Q: What does LDA give for L10 NbIr?
A: The DOS near E<sub>F</sub> (about ±0.2 eV) is 0.827 states/eV per atom and the average Fermi velocity is 6.121 10⁵ m/s.

Task: estimate the PBEsol result for HfZr<sub>3</sub>N<sub>4</sub> (space group R-3m, rhombohedral).
Answer: DOS near E<sub>F</sub> (about ±0.2 eV) 0.297 states/eV per atom

Q: What does PW91 give for CoNi3Si4 (space group Pm)?
A: The DOS near E<sub>F</sub> (about ±0.2 eV) is 0.292 states/eV per atom.

Q: What does PBEsol give for Co2Ni2BiAs3 (space group Pmm2) (at 20 GPa)?
A: The DOS near E<sub>F</sub> (about ±0.2 eV) is 0.570 states/eV per atom.

Task: estimate the r²SCAN result for Ni<sub>2</sub>PdIn<sub>3</sub> (space group Cmmm, orthorhombic) (+1% (001) biaxial strain).
Answer: DOS near E<sub>F</sub> (about ±0.2 eV) 0.490 states/eV per atom, ΔE vs. the undeformed cell 2.715 meV/atom and avg. in-plane stress (+ = tension) 2.294 GPa

Task: estimate the PBEsol result for HfZr2Se6 (space group Immm) (remark: doubtful).
Answer: DOS near E<sub>F</sub> (about ±0.2 eV) 0.362 states/eV per atom

Q: What does PBE give for Li<sub>3</sub>SeS<sub>2</sub> (space group P4/mmm, tetragonal) (at p = 5 GPa)?
A: The DOS near E<sub>F</sub> (about ±0.2 eV) is 0.278 states/eV per atom.

Task: estimate the optB88-vdW result for NbWSe3Te (space group P3m1) (+2.25% biaxial strain in the (0001) plane).
Answer: DOS near E<sub>F</sub> (about ±0.2 eV) 0.572 states/eV per atom

Task: estimate the LDA result for a two-dimensional (2D) nanosheet of HgGaSSe (biaxial strain ε<sub>∥</sub> = +2%).
Answer: DOS near E<sub>F</sub> (about ±0.2 eV) 0.384 states/eV per atom, ΔE vs. the undeformed cell 5.807 meV/atom and mean in-plane stress (σ<sub>xx</sub> + σ<sub>yy</sub>)/2 (negative in compression) 1.809 N/m

Task: estimate the WC result for Sr<sub>2</sub>Ti<sub>2</sub>Sb<sub>2</sub>OF<sub>2</sub> (space group I4/mmm, tetragonal).
Answer: DOS near E<sub>F</sub> (about ±0.2 eV) 0.397 states/eV per atom

Task: estimate the LDA result for TiPtPd<sub>2</sub>Si<sub>4</sub> (space group Pm, monoclinic) (at p = 10 GPa).
Answer: DOS near E<sub>F</sub> (about ±0.2 eV) 0.420 states/eV per atom

Q: What does RPBE give for YIrC2 (space group Amm2) (on the lattice of YCoC2)?
A: The DOS near E<sub>F</sub> (about ±0.2 eV) is 0.316 states/eV per atom and the average Fermi velocity is 4.094 10⁵ m/s.